Calculated properties

When the gas-phase protolysis Rh(Me-amd)(CO)2 + HI → RhI(CO)2 + HMe-amd (HMe-amd: N,N'-dimethylacetamidine, Me-amd: N,N'-dimethylacetamidinate) is calculated with ωB97X-D3(BJ), the ΔS_rxn at 298 K and 1 bar is 41.5 J/(mol K) and the ZPE contribution to the enthalpy of reaction is 13.7 kJ/mol. We ran ωB97X-D3(BJ) on the silyl-transfer reaction HfF4 + Si2H6 → Hf(SiH3)F3 + SiH3F in the gas phase and found that its ΔS_rxn at 298 K and 1 bar is 18.7 J/(mol K) and its ZPE contribution to the enthalpy of reaction is 1.1 kJ/mol. We ran ωB97X-D3(BJ) on the bimolecular gas-phase exchange MoI4 + Al(CH3)2Cl → MoClI3 + Al(CH3)2I and found that its ΔS_rxn at 298 K and 1 bar is 17.1 J/(mol K) and its ZPE contribution to the enthalpy of reaction is 0.2 kJ/mol. When the gas-phase addition of HCl to WOF4 to form W(OH)ClF4 is calculated with ωB97X-D3(BJ), the ΔS_rxn at 298 K and 1 bar is -123.8 J/(mol K) and the ZPE contribution to the enthalpy of reaction is 10.5 kJ/mol. We ran ωB97X-D3(BJ) on the gas-phase reaction Hf(CH3O)3Cp + HOSiH2OSiH2OH → Hf(OSiH2OSiH2OH)(CH3O)2Cp + CH3OH (second reactant: a molecular model of a pair of neighbouring silanols; surface modeled: silica) (remark: the new group bends back onto the metal, which a surface may not allow) and found that its ΔS_rxn at 298 K and 1 bar is -69.4 J/(mol K) and its ZPE contribution to the enthalpy of reaction is 5.9 kJ/mol. When the gas-phase reaction NH3 + cyclo[NHSiH2NHSiH2] → NH2SiH2NHSiH2NH2 (second reactant: a molecular model of a silazane ring of two Si; surface modeled: silicon nitride) is calculated with ωB97X-D3(BJ) (remark: a structure keeps a stray imaginary mode), the ΔS_rxn at 298 K and 1 bar is -111.2 J/(mol K) and the ZPE contribution to the enthalpy of reaction is 6.9 kJ/mol. We ran ωB97X-D3(BJ) on the NbBr4 + HBr abstraction channel of the gas-phase H + NbBr5 reaction and found that its ΔS_rxn at 298 K and 1 bar is 55.4 J/(mol K) and its ZPE contribution to the enthalpy of reaction is 13.1 kJ/mol. We ran ωB97X-D3(BJ) on the gas-phase abstraction reaction of MoO2Cl2 with CH3 to give MoO2Cl and CH3Cl and found that its ΔS_rxn at 298 K and 1 bar is 22.3 J/(mol K) and its ZPE contribution to the enthalpy of reaction is 15.7 kJ/mol. When the gas-phase abstraction Ru(cymene)(tmm) + H → Ru(cyclo[C(C(CH3)2)CHCHC(CH3)CHCH])(tmm) + H2 (cymene: p-cymene, tmm: trimethylenemethane) is calculated with ωB97X-D3(BJ), the ΔS_rxn at 298 K and 1 bar is 21.6 J/(mol K) and the ZPE contribution to the enthalpy of reaction is -10.6 kJ/mol. When the gas-phase oxidative addition CoCp(CO) + NH3 → CoH(NH2)Cp(CO) is calculated with ωB97X-D3(BJ), the ΔS_rxn at 298 K and 1 bar is -163.1 J/(mol K) and the ZPE contribution to the enthalpy of reaction is 4.7 kJ/mol. We ran ωB97X-D3(BJ) on the gas-phase formation of SiBr3NHNH2 and HBr from SiBr4 and N2H4 by protonolysis and found that its ΔS_rxn at 298 K and 1 bar is 5.8 J/(mol K) and its ZPE contribution to the enthalpy of reaction is -12.1 kJ/mol. When the gas-phase protolysis Ni(CH2CHCH2)Cp + HI → NiCpI + CH3CHCH2 is calculated with ωB97X-D3(BJ), the ΔS_rxn at 298 K and 1 bar is 44.2 J/(mol K) and the ZPE contribution to the enthalpy of reaction is 10.1 kJ/mol. When the Nb(CH3)3Cl + HCl abstraction channel of the gas-phase H + Nb(CH3)3Cl2 reaction is calculated with ωB97X-D3(BJ), the ΔS_rxn at 298 K and 1 bar is 70.7 J/(mol K) and the ZPE contribution to the enthalpy of reaction is 5.4 kJ/mol. We ran ωB97X-D3(BJ) on the gas-phase reaction NH3 + SiF(OSiH3)3 → HF + Si(NH2)(OSiH3)3 (second reactant: a molecular model of a fluoride; surface modeled: silica) and found that its ΔS_rxn at 298 K and 1 bar is 6.2 J/(mol K) and its ZPE contribution to the enthalpy of reaction is -5.2 kJ/mol. When the insertion reaction AlF3 + SiH2 → Al(SiH2F)F2 in the gas phase is calculated with ωB97X-D3(BJ), the ΔS_rxn at 298 K and 1 bar is -130.4 J/(mol K) and the ZPE contribution to the enthalpy of reaction is 15.8 kJ/mol. When the bimolecular gas-phase exchange WF6 + BCl3 → WClF5 + BCl2F is calculated with ωB97X-D3(BJ), the ΔS_rxn at 298 K and 1 bar is 23.2 J/(mol K) and the ZPE contribution to the enthalpy of reaction is 1.1 kJ/mol. We ran ωB97X-D3(BJ) on the gas-phase formation of In(CH3)2Cl and CH4 from In(CH3)3 and HCl by protonolysis and found that its ΔS_rxn at 298 K and 1 bar is -16.7 J/(mol K) and its ZPE contribution to the enthalpy of reaction is 12.4 kJ/mol. We ran ωB97X-D3(BJ) on the gas-phase ligand exchange WOCl4 + SiH3N(CH3)2 → WO(N(CH3)2)Cl3 + SiH3Cl and found that its ΔS_rxn at 298 K and 1 bar is -2.0 J/(mol K) and its ZPE contribution to the enthalpy of reaction is -0.1 kJ/mol. We ran ωB97X-D3(BJ) on the bimolecular gas-phase exchange RhCl(CO)2 + AlH(CH3)2 → RhH(CO)2 + Al(CH3)2Cl and found that its ΔS_rxn at 298 K and 1 bar is 8.4 J/(mol K) and its ZPE contribution to the enthalpy of reaction is 0.9 kJ/mol. When the gas-phase oxidative addition WCp2 + SiH2Cl2 → WH(SiHCl2)Cp2 is calculated with ωB97X-D3(BJ), the ΔS_rxn at 298 K and 1 bar is -195.2 J/(mol K) and the ZPE contribution to the enthalpy of reaction is 12.6 kJ/mol. When the gas-phase ligand exchange TiBr4 + Al(CH3)3 → Ti(CH3)Br3 + Al(CH3)2Br is calculated with ωB97X-D3(BJ), the ΔS_rxn at 298 K and 1 bar is 20.9 J/(mol K) and the ZPE contribution to the enthalpy of reaction is 0.4 kJ/mol. When the gas-phase silylation TiCpCl3 + SiH4 → Ti(SiH3)CpCl2 + HCl is calculated with ωB97X-D3(BJ), the ΔS_rxn at 298 K and 1 bar is -9.7 J/(mol K) and the ZPE contribution to the enthalpy of reaction is -2.3 kJ/mol. We ran ωB97X-D3(BJ) on the gas-phase oxidative addition Ir(MeCp) + SiH2Cl2 → Ir(SiH2Cl)(MeCp)Cl and found that its ΔS_rxn at 298 K and 1 bar is -185.3 J/(mol K) and its ZPE contribution to the enthalpy of reaction is 7.3 kJ/mol. When the gas-phase reaction Hf(CH3)2Cp2 + B(OH)(OSiH3)2 → Hf(OB(OSiH3)2)(CH3)Cp2 + CH4 (second reactant: a molecular model of boron's hydroxyl; surface modeled: silica) is calculated with ωB97X-D3(BJ), the ΔS_rxn at 298 K and 1 bar is -57.1 J/(mol K) and the ZPE contribution to the enthalpy of reaction is 1.0 kJ/mol. When the bimolecular gas-phase exchange WCl5 + SiH2Cl2 → WHCl4 + SiHCl3 is calculated with ωB97X-D3(BJ), the ΔS_rxn at 298 K and 1 bar is 16.3 J/(mol K) and the ZPE contribution to the enthalpy of reaction is 1.0 kJ/mol. When the gas-phase reaction Al(CH3CH(CH3)O)(CH3)2 + cyclo[OSiH2OSiH2] → Al(OSiH2OSiH2CH3)(CH3CH(CH3)O)(CH3) (second reactant: a molecular model of a siloxane ring of two Si; surface modeled: silica) is calculated with ωB97X-D3(BJ) (remark: the new group bends back onto the metal, which a surface may not allow), the ΔS_rxn at 298 K and 1 bar is -181.2 J/(mol K) and the ZPE contribution to the enthalpy of reaction is 9.2 kJ/mol. We ran ωB97X-D3(BJ) on the gas-phase reaction SiCl3(CH2CH2CH3) + cyclo[NHSiH2NHSiH2] → SiCl2(CH2CH2CH3)(NHSiH2NHSiH2Cl) (second reactant: a molecular model of a silazane ring of two Si; surface modeled: silicon nitride) (remark: a structure keeps a stray imaginary mode) and found that its ΔS_rxn at 298 K and 1 bar is -158.3 J/(mol K) and its ZPE contribution to the enthalpy of reaction is 6.7 kJ/mol. We ran ωB97X-D3(BJ) on the gas-phase formation of AlCl2I and HCl from AlCl3 and HI by protonolysis and found that its ΔS_rxn at 298 K and 1 bar is 8.2 J/(mol K) and its ZPE contribution to the enthalpy of reaction is 2.0 kJ/mol. We ran ωB97X-D3(BJ) on the gas-phase ligand exchange Cu(iPr-amd) + BH3 → CuH + BH2N(C(CH3)(NCH(CH3)2))(CH(CH3)2) (iPr-amd: N,N'-diisopropylacetamidinate) and found that its ΔS_rxn at 298 K and 1 bar is -4.6 J/(mol K) and its ZPE contribution to the enthalpy of reaction is 4.6 kJ/mol. When the gas-phase protolysis TiCpCl3 + CH3OH → Ti(CH3O)CpCl2 + HCl is calculated with ωB97X-D3(BJ), the ΔS_rxn at 298 K and 1 bar is -24.7 J/(mol K) and the ZPE contribution to the enthalpy of reaction is -10.3 kJ/mol. We ran ωB97X-D3(BJ) on the bimolecular gas-phase exchange SiF4 + Al(CH3)2Cl → SiClF3 + Al(CH3)2F and found that its ΔS_rxn at 298 K and 1 bar is 15.0 J/(mol K) and its ZPE contribution to the enthalpy of reaction is -1.4 kJ/mol. We ran ωB97X-D3(BJ) on the gas-phase reaction Hf(CH3O)3Cp + HOSiH2OSiH2OH → Hf(OSiH2OSiH2OH)(CH3O)3 + CpH (second reactant: a molecular model of a pair of neighbouring silanols; surface modeled: silica) (remark: the new group bends back onto the metal, which a surface may not allow) and found that its ΔS_rxn at 298 K and 1 bar is -34.0 J/(mol K) and its ZPE contribution to the enthalpy of reaction is 1.2 kJ/mol.